Simulation summary

ordered In0.25Ga0.25Al0.5N (space group Amm2), -1% (001) biaxial strain
functional: vdW-DF3-opt2
calculated smallest direct gap: 1.633 eV

AlSc6YN8 (space group Cmmm)
functional: PBEsol
remark: without LO-TO splitting
top optical phonon: 641 cm⁻¹